Computed values

Zn2GaPN4 in I-4 was studied in r2SCAN, where its enthalpy of formation equals -0.59 eV per atom.